Calculated properties

Compound; Symmetry; Case; Functional; Remark; Result
monoclinic BaSb3; No. 12; tin-on-antimony substitution (3-fold site), substituted fraction x = 1/24; TM; -; mean density of states in a window of roughly ±0.4 eV centred on EF 0.185 states/eV per atom
half-Heusler UNiSn; -; zinc-on-nickel substitution, substituted fraction x = 1/8; HSE; -; "DOS spin polarization near EF 48.37 %; total spin magnetic moment of the cell 17.4 Bohr magnetons; maximum atom-resolved spin moment 1.937 Bohr magnetons"
cubic Cs2CdSnCl6; No. 225; iodine-on-chlorine substitution, substituted fraction x = 1/18; DFT-LDA; doubtful: it includes the strain energy of another functional's geometry; substitutional energy 0.87 eV
hexagonal SrCaPd4In2; No. 187; neutral indium-on-calcium antisite, 32-atom supercell, elemental reference states; GGA-PBEsol; doubtful; formation enthalpy 0.96 eV
tetragonal La2Cu3GaGe4; No. 115; neutral gallium-on-germanium antisite (site 2 of 3), 30-atom host supercell; GGA-PBEsol; -; mean density of states in a window of roughly ±0.4 eV centred on EF 0.280 states/eV per atom
ScMnPt2; P4/mmm; neutral Mn-on-Sc antisite, 32-atom cell; r²SCAN; -; "mean density of states in a window of roughly ±0.4 eV centred on EF 0.317 states/eV per atom; DOS spin polarization near EF -54.27 %; total spin magnetic moment of the cell 37.34 Bohr magnetons; maximum atom-resolved spin moment 4.249 Bohr magnetons"
(010)-oriented monoclinic TiGeN2O surface; No. 9; 6.0 Å thick; r²SCAN; -; CBM depth below vacuum 3.27 eV
NbVMnSe4; P1; -; r²SCAN; doubtful: the cells may differ in a second way, such as a distortion that only some of them made, so their differences needn't come from the stated change; mean density of states in a window of roughly ±0.4 eV centred on EF 0.352 states/eV per atom
Mg2Ag3PdZn2; Fmmm; -; GGA-PBEsol; -; volume 15.8 Å^3/atom
Sb3Te2S; P-3m1; -; r2SCAN+D3(BJ); -; "cell parameter a 4.176 Å; c-axis length 23.87 Å"
AgCrTiS4; P2/m; neutral Cr interstitial, 28-atom cell; WC; doubtful: the moment doesn't fit the electron count, so bands are partly filled on this k-mesh; "total spin magnetic moment of the cell 16.2 Bohr magnetons; maximum atom-resolved spin moment 3.931 Bohr magnetons"
cubic Zr3InB; No. 221; neutral vacant boron site, 35-atom host supercell; r²SCAN; -; "average outward displacement of the defect's nearest neighbors -0.037 Å; greatest distance moved by any host atom 0.040 Å"
(100)-oriented tetragonal Cu2AlBS4 surface; No. 82; 7.6 Å thick; MS1; -; ionization potential (IP) 5.56 eV
Hf2Nb2CN3; P4/mmm; Mo substituting for Hf (next to 6 N), 1 in 8; PET-OMat-S (machine-learned potential); -; substitutional energy 3.09 eV
(010)-oriented orthorhombic MgCd2Se3 surface; No. 44; 12.8 Å thick; PBEsol+D3(BJ); -; computed bandgap 1.54 eV
(110)-oriented cubic TiVCoAl surface; No. 216; 8.4 Å thick; r2SCAN+rVV10; doubtful; total magnetic moment per atom 0.75 Bohr magnetons per atom
rhombohedral Sc4Pd2Al; No. 166; -; WC; -; mean density of states in a window of roughly ±0.4 eV centred on EF 0.967 states/eV per atom
(110)-oriented tetragonal CdHgTe2 surface; No. 122; 13.8 Å thick; HSE; -; computed bandgap 1.37 eV
monoclinic Ca4PAsBr2; No. 10; neutral vacant calcium site (next to 1 As, 3 Br and 2 P), 32-atom host supercell; GGA-PBEsol; -; "computed largest eigenvalue gap in the neighborhood of the Fermi level 1.210 eV; computed energy gap between occupied and unoccupied states 0.000 eV"
tetragonal MgZnGeSiAs4; No. 82; -; HSE; -; effective mass of electrons 0.10 m_0
tetragonal HfNbCN; No. 99; -; vdW-DF3-opt2; -; E_f -1.25 eV/atom
Nb2RuSi2; C2/m; -; r²SCAN; -; "cell parameter a 8.610 Å; lattice parameter b 8.610 Å; c-axis length 4.082 Å"
(010)-oriented monoclinic Cd3Se2Te surface; No. 9; 7.6 Å thick; r²SCAN; -; E_surf 0.28 J/m2
Ti3Nb3Ta2C6; Pm; -; PET-OMAD-S (machine-learned potential); -; "vt (polycrystal) 3.850 km s⁻¹; elastic-constant Debye temperature TD 559.1 K"